DFT results

Q: What does TASK on r2SCAN+rVV10 geometries give for a wurtzite-phase Al₀.₆₇Sc₀.₃₃N (0001) layer between two grounded B-terminated TiB₂ (0001) contacts (monodomain layer 8 cation planes thick, lower-fraction cation ordered into zigzag chains, abrupt junctions, TiB₂ (AlB₂ prototype) strained to be commensurate with the layer) (remark: not checked against measurements; the electrode is strained by up to 6.8%; an electrode reconstructed)?
A: The out-of-plane electric field E_z inside the film (negative if antiparallel to P) is 9.3 MV/cm.

Q: What does B3LYP-D4/C-PCM with no outer waters give for [Ru(C₅H₇O₂)(OH)(H₂O)₃]⁺ in aqueous solution (octahedral, doublet, ligand bound by 2 carbonyl O; ligand, in any protonation state: acetylacetonate)?
A: The maximum harmonic frequency ω_max is 3800 cm-1.

Q: What does ωB97M-V/C-PCM//B3LYP-D4 give for the aqueous oxidation of the Ge-H bond of GeH(GeH3)2-H (a cluster model of germanium) by H2O2 with F⁻ (one-step oxidation mechanism, with 3 additional explicit waters, etchant as a preformed complex at 1 M) (remark: this method missed its lab check; the change with temperature is unreliable; B3LYP-D4 and ωB97M-V disagree, so the saddle may be misplaced; probably too high, as this functional overestimates saddles with a long O-O bond; ωB97M-V's barriers for Ge and SiGe are far above those from measured etch rates)?
A: The log10 of the per-bond transition state theory rate in s⁻¹ at 80 °C with 1 M preformed etchant complex is -13.6.

Q: What does binary-encounter-Bethe (BEB) theory on Hartree-Fock orbitals with an ωB97M-V threshold give for gaseous 4-CF3C6H4NH2 (name: 4-(trifluoromethyl)aniline)?
A: The peak electron-impact total ionization cross section (TICS) is 17.6 Å².

Q: What does HSE06 on r2SCAN+rVV10 geometries give for a substrate-free Hf₀.₅Zr₀.₅O₂ film with a thickness of 2 cation layers, cut parallel to the (001) plane of the polar Pca21 crystal (P ∥ c, alternating Hf/Zr planes, 1 × (OH⁻ on the P+ face, H⁺ on the P− face) adsorbed per 26 Å²) (remark: not checked against measurements)?
A: The E_rel of the parent crystal (reference: bulk monoclinic P21/c) is 67.1 meV per cation.

Task: estimate the scalar-relativistic r2SCAN result for a two-atom system of uncharged Ca and W in free space (spin treatment: unrestricted, state: lowest found) (remark: spin-contaminated, so the true ground state's may differ).
Answer: net unpaired electron count at an internuclear distance of 1.4 Å 0.00, net unpaired electron count at an internuclear distance of 1.5 Å 0.00, net unpaired electron count at an internuclear distance of 1.6 Å 0.00, net unpaired electron count at an internuclear distance of 1.8 Å 0.00 and net unpaired electron count at an internuclear distance of 2.2 Å 4

Task: estimate the harmonic transition-state theory on r2SCAN+rVV10//rev-vdW-DF2 result for the loss of one H atom from adsorbed CH₃CHC to the N/Ti-terminated TiN(100) surface, leaving CH₂CHC* and H* (remark: the same calculation in rev-vdW-DF2 missed its lab check on barriers).
Answer: log10 of the rate constant of the forward reaction in s⁻¹ at 200 °C 1.1, log10 of the rate constant of the forward reaction in s⁻¹ at 300 °C 3.0, log10 of the rate constant of the forward reaction in s⁻¹ at 400 °C 4.3 and 300 °C reverse rate constant per site at unit coverages, log10(k/s⁻¹) 8.2

Q: What does optB88-vdW//rev-vdW-DF2 give for the reaction Me-amd* → CH3NC(CH3)NCH2* + H* on Ni/Si-terminated NiSi(111) (Me-amd: N,N'-dimethylacetamidinate) (remark: not checked against measurements)?
A: The reaction energy relative to isolated adsorbed species, without coadsorbate interactions is -0.12 eV.

Q: What does r2SCAN+rVV10 give for a t-ZrO₂ (001) slab in vacuum (P42/nmc, 6 cation layers) (3.6 × 3.6 × 5.2 Å cell setting, each surface with 1 × (2 N in place of 3 O) per 26 Å² cell) (remark: the same calculation in HSE06 missed its lab check; it may have no barrier to the lower form; only metastable; the k-mesh can miss a band edge)?
A: The ionization energy from the bulk VBM averaged over both surfaces is 6.14 eV.

Q: What does B3LYP-D4/C-PCM with no outer waters give for water-solvated C₂H₄O₃ (singlet, protonated at alcohol O and carboxyl O; ligand, in any protonation state: glycolate)?
A: The O-H bond distance (most positive H) is 0.982 Å and the zero-point vibrational energy is 174.5 kJ mol⁻¹.

Task: estimate the rev-vdW-DF2//r2SCAN+rVV10 result for pivalic acid adsorbed on clean molybdenum (110) surface (1.12 nm² of surface per supercell) (remark: this method missed its lab check on desorption).
Answer: adsorption energy of the intact molecule, negative when bound -1.87 eV

Task: estimate the rev-vdW-DF2//r2SCAN+rVV10 result for the removal of one surface atom as H2O(g) on HBr/anatase-TiO₂(101) (coverage 2.6 nm⁻², clean starting surface) (periodic surface cell, 1.16 nm² in area) (remark: not checked against measurements; an upper bound).
Answer: removal energy at the easiest site found, with any ligands taken from the surface 1.21 eV

Task: estimate the PBEsol + Landauer transport result for Co impurity at the fcc Cu Σ9 (221)[11̄0] symmetric tilt GB (replacing Cu, 5.21 solute atoms per nm²) (remark: the same calculation in r2SCAN missed its lab check on pure metals' clean boundaries; the solute hardly binds there; the solute's site lies off the boundary plane; what a magnetic solute adds depends strongly on the functional).
Answer: segregation-induced change in GB specific resistance 0.264 fΩ m², RA product 0.509 fΩ m², mean electron reflectance 36.7 % and conductance per area from the Landauer formula 0.7213 ×10¹⁵ S/m²

Q: What does B3LYP-D4/C-PCM give for the aqueous cleavage of the Sb-O bond of Sb(OH)2-OSb(OH)2 (a cluster model of the native oxide of a III-V compound of Sb) by HF (extra explicit waters: 3, etchant: 1 M, mechanism: associative) (remark: this method missed its lab check)?
A: The free energy rise between the two structures that determine the ωB97M-V barrier (25 °C) is 41.8 kJ mol⁻¹.

Q: What does rev-vdW-DF2 give for an adlayer of atomic O on Si-terminated MnP-type RhSi(011) (axes b < a < c) (1.58 nm² cell) (remark: the surface itself rearranges; lies above a mixture of thinner and denser layers in rev-vdW-DF2; may be far too high, as forms that rebuild the surface were set aside)?
A: The work function for an areal density of 13.3 adsorbates per nm² is 6.62 eV and the average QTAIM (Bader) charge per adsorbate at 13.3 nm⁻² is -1.42 e.

Q: What does ωB97M-V without VV10//ωB97X-D3(BJ) give for gaseous CHBr (name: bromomethylene) (remark: a ground state's spin is unsure)?
A: The dipole moment μ is 1.56 D and the isotropic static electronic polarizability is 5.41 Å^3.

Task: estimate the r2SCAN on HSE06 geometries result for germanium incorporated on the nitrogen sublattice (Ge_N) in GaN (charge +1, spin 1, about C3v symmetry, nucleus: Ga with 4 N at 1.94 to 1.97 Å, 3.69 Å from the atom with the most spin, mean of 6 alike).
Answer: e²qQ/h for ⁶⁹Ga 7.95 MHz and atomic spin population (Voronoi partitioning) -0.001 electrons

Task: estimate the DFT (PBEsol) result for polar orthorhombic ZrO₂ (space group 29) with cation-site Sr at 3.12% and compensating O vacancies on 1.56% of the O sublattice (+2% biaxial strain relative to the polar phase's (111) plane, lowest-energy orientation for this phase, one Zr₃₁SrO₆₃ SQS cell) (remark: not checked against measurements).
Answer: total energy difference with respect to the Pca2_1 ferroelectric film 0.0 meV per formula unit

Task: estimate the PBEsol ΔSCF on HSE06 geometries result for an In atom (bonded to 4 O at 2.05 to 2.17 Å; 5.0 Å into the amorphous InGaZn4O7 from the interface) in a stack of a-Al₂O₃ on a-InGaZn₄O₇ (remark: atoms' shifts narrowly missed their lab check; one small model of the interface).
Answer: In 3d CLS vs. mean BE inside a-InGaZn₄O₇ 0.19 eV, initial-state shift ΔE_B of the In 3d level relative to its mean in the interior of the amorphous InGaZn₄O₇ 0.17 eV and final-state contribution to the In 3d core-level shift relative to the mean line inside the amorphous InGaZn₄O₇ 0.02 eV

Q: What does scalar-relativistic r2SCAN give for an isolated pair of neutral Li and Zn atoms (lowest electronic state found, positive if the Zn end is positive)?
A: The dipole moment μ at an interatomic distance of 2.2 Å is -0.68 D, the dipole moment μ at an interatomic distance of 2.4 Å is -0.89 D and the dipole moment μ at an interatomic distance of 2.6 Å is -1.00 D.

Task: estimate the rev-vdW-DF2//r2SCAN+rVV10 result for the etch step *ReO2 + *O → ReO3(g) (the Re is an adatom, and takes O from the terrace) on Re(0001) with 1.0×10¹⁴ O/cm² on its terrace (periodic surface cell, 1.05 nm² in area) (remark: not checked against measurements; the open-shell product is less sure).
Answer: energy change of reaction through to fully separated products 5.15 eV, desorption energy of the gaseous reaction product 4.46 eV and product desorption energy, starting from its lowest-energy adsorption mode found 4.44 eV

Q: What does rev-vdW-DF2 give for H2 adsorbed on Ir(111) precovered with 5.8 CO per nm² (1.03 nm² cell)?
A: The H–H bond length in the adsorbate is 0.75 Å.

Task: estimate the LAK on r2SCAN geometries result for an O atom (bonded to 2 In and 1 Ga; 3.45 Å from the defect) at an O vacancy holding two H (charge 0; as two H on metals; the missing O was bonded to 4 In; nearest metals In at 2.1 Å, In at 2.3 Å, In at 2.3 Å, In at 2.5 Å and Zn at 3.5 Å) in amorphous InGaZnO4 of low density (5.53 g/cm³) (remark: such values missed their lab check; a learned potential made the glass; the structure isn't a minimum in HSE06).
Answer: NQCC C_Q for ¹⁷O 4.55 MHz

Q: What does unimolecular rate theory on PBE0-D3(BJ) give for gaseous NbCl5 (10 Pa in 100 Pa of N2) (remark: the same calculation in ωB97M-V missed its lab check on main-group rates)?
A: The common logarithm of the upper bound to the total one-step unimolecular thermal decomposition rate in s⁻¹ at 100 °C is -21.8, the common logarithm of the upper bound to the total one-step unimolecular thermal decomposition rate in s⁻¹ at 200 °C is -13.6, the common logarithm of the upper bound to the total one-step unimolecular thermal decomposition rate in s⁻¹ at 300 °C is -8.3, the common logarithm of the upper bound to the total one-step unimolecular thermal decomposition rate in s⁻¹ at 400 °C is -4.9 and the temperature where the upper bound to the summed rate of one-step unimolecular decomposition pathways equals 0.01 s⁻¹ is 525 °C.